Simulation summary

a Si vacancy near the interface of SiO2 on 4H-SiC(11-20) (in 4H-SiC, d = 5.3 Å from interface 2, site CN = 4 (C)) was studied in HSE06 (remark: one site in one model; shallow levels aren't counted; the defect moves or rebonds away from this site), where its q(E_F = E_VBM), 4H-SiC equals 2 e and its q(E_F = E_C), 4H-SiC equals -3 e.